Formula, Space group, System, Method, Remark, Result
Sc-doped tetragonal (P42/nmc) ZrO2 with Sc on 6.25% of cation sites and compensating vacancies on 1.56% of O sites, -, "polar-phase (111) in-plane lattice, ε∥ = +1%, this phase in its lowest-energy epitaxial orientation, single quasirandom Zr30Sc2O63 supercell", r2SCAN, the same calculation in r2SCAN+rVV10 missed its lab check, relative energy with respect to the ferroelectric Pca2_1 film 15.7 meV per formula unit
"InGaZnO4:Ta (R3m, 25% substitution on the Zn site, [Ta] = 3.1×10²¹ cm⁻³)", -, "Ga and Zn ordered into separate layers, periodic C1h impurity centers in the neutral charge state, lattice vectors from r2SCAN before doping, SOC off", LAK on r²SCAN geometries, "the same calculation in HSE06 missed its lab check; another form is close in energy, and other methods may prefer it", "conductivity effective mass along c (pristine host, rigid-band model, same electron density) 1.04 m₀; free-carrier optical mass for light polarized perpendicular to c (rigid-band host, equal electron concentration) 0.694 m₀"
an isolated pair of neutral Zn and W atoms, -, lowest electronic state found, scalar-relativistic r²SCAN, -, energy of the HOMO with the atoms 0.8 Å apart -4.21 eV; energy of the HOMO with the atoms 0.9 Å apart -3.86 eV; energy of the HOMO with the atoms 1 Å apart -4.02 eV; energy of the HOMO with the atoms 1.1 Å apart -4.34 eV; energy of the HOMO with the atoms 1.2 Å apart -4.29 eV; energy of the HOMO with the atoms 1.3 Å apart -4.60 eV
gaseous NbS, -, name: niobium monosulfide, ωB97X-D3(BJ), -, Nb–S distance 2.112 angstrom
180° domain wall on (010) in polar orthorhombic (Pca21) Zr0.821Ti0.179O2, -, "tetragonal component switched, polar layers matched across the boundary, locally orthorhombic Pbca, one sample of random alloy disorder on 168 sites", LDA on r²SCAN+rVV10 geometries, not checked against measurements, "DW energy -3 mJ/m²; mean barrier for the wall to move one step, held flat (with oxygen crossing the cation plane) 183 mJ/m²"
reaction TiBr4* → TiBr3* + Br* on Si-terminated C54-TiSi2(111) precovered with 8.8 Br per nm², -, periodic surface cell of 1.36 square nanometres, rev-vdW-DF2, "this method missed its lab check on clean surfaces' barriers; the layer has a lower arrangement that the search missed; the barrier may be too high, as the path starts above the reactants' lowest state; the surface itself rearranges; the layer rearranges into a higher form than its reference, and a lower one may exist; the search may have missed a lower arrangement of the layer; may include a further rebuilding of the surface; the layer is metastable; DFT didn't follow the whole path", transition-state energy referenced to the vapor-phase reactant 2.22 eV
Sn6Ru3Ba, "Cmcm, No. 63", "r2SCAN-relaxed structure, c < a < b", r²SCAN with spin–orbit coupling + Boltzmann transport with a constant mean free path, not checked against measurements, three-axis average of the transverse orbital MR at a field-mean free path product of 100 T nm 2.5 %; three-axis average of the transverse orbital MR at a field-mean free path product of 1000 T nm 95 %; orbital LMR at B × MFP = 100 T nm (mean of three axes) 0.86 %; orbital LMR at B × MFP = 1000 T nm (mean of three axes) 16 %
GaN, "P6_3mc, No. 186", I1 stacking fault on (0001), r2SCAN, -, "normal displacement across the fault (positive for expansion) 0.006 angstrom; electron potential-energy step across the fault, towards the cation face -0.092 eV"
the gas-phase reaction Hf(OMe)3(OEt) → Hf(OMe)2(OEt) + OMe, -, -, CCSD(T)//PBE0-D3(BJ), not checked against measurements, bond dissociation enthalpy (BDE) at 298 K 496.0 kJ/mol
α-cristobalite SiO2(101) with 4.9 single silanols per nm², -, "band of the antisymmetric Hf-O stretch of O bonded to C and Hf (one mode per cell) at the reacting site after the step O-H* + Hf(OMe)4 → O-Hf(OMe)3* + MeOH, 1.6 nm² cell", PBEsol, "not checked against measurements; the product may have lower forms; less sure, as it couples to atoms that were held", per-cell infrared absorption intensity for light polarized normal to the surface 0.9 km/mol
zinc-blende AlP, F-43m, Ge on P's site, r²SCAN with HSE06 band edges, this method missed its lab check, upper limit of the stable charge-state range 1 e; lowest stable defect charge state -1 e
amorphous In-Ga-Zn oxide (In:Ga:Zn = 1:1:4), -, "O atom (bonded to 1 Ga and 2 Zn; 3.50 Å from the defect) at an O vacancy (charge +2; the missing O was bonded to 1 In and 3 Zn; nearest metals Zn at 1.9 Å, Zn at 2.1 Å, In at 2.2 Å, Zn at 2.5 Å and Zn at 3.6 Å)", r2SCAN, such values missed their lab check; a learned potential made the glass, ¹⁷O quadrupolar coupling constant C_Q 4.40 MHz; EFG asymmetry parameter η 0.19
gas-phase reaction Ir(C5Me5)(chd) + NH3 → Ir(NH2)(chd) + C5Me5H, -, "chd: 1,3-cyclohexadiene", r²SCAN-D4//PBE0-D3(BJ), not checked against measurements; the saddle lies below the separated products; the barrier from the reactants' complex may be much higher, "Δ‡H (one step, 298 K, from separated reactants) 147.1 kJ/mol"
a free-standing (101) film of 8 cation layers cut from polar orthorhombic (Pca21) Hf0.5Zr0.5O2, -, "polar axis c, Hf and Zr in alternate planes, with 2 × (F⁻ added on the positive face and O replaced by F on the negative face) per 37 Å² cell", r²SCAN+rVV10, not checked against measurements; it may have no barrier to the lower form; only metastable, mean cation–anion bond length in cation layer 1 (numbered from the positively polarized face) 2.056 angstrom; mean cation–anion bond length in cation layer 2 (numbered from the positively polarized face) 2.131 angstrom; mean cation–anion bond length in cation layer 3 (numbered from the positively polarized face) 2.165 angstrom; mean cation–anion bond length in cation layer 4 (numbered from the positively polarized face) 2.181 angstrom; mean cation–anion bond length in cation layer 5 (numbered from the positively polarized face) 2.152 angstrom; mean cation–anion bond length in cation layer 6 (numbered from the positively polarized face) 2.138 angstrom
first transition state in the aqueous cleavage of the Si-C bond of SiF3-CH3 (a cluster model of a low-k organosilicate) by HF2⁻, -, "3 further explicit waters, etchant at 1 mol/L, associative path; at this point: Si-F forms", ωB97M-V/SMD//B3LYP-D4, -, Si-C Wiberg bond order (bond to the leaving group) 0.84; intrinsic atomic orbital (IAO) charge on the Si center 1.98 e; IAO charge q(C) of the leaving atom -0.94 e; WBI of the forming Si–F bond 0.17
the reaction MoO(NH)Cl2* → MoO(HCl)NCl* on Mo/N-terminated β-Mo2N(001), -, -, RPBE//rev-vdW-DF2, this method puts whole depositions too far uphill; a bond is so stretched that an adsorbate may be little more than its pieces, reaction energy for separately adsorbed reactants and products 2.05 eV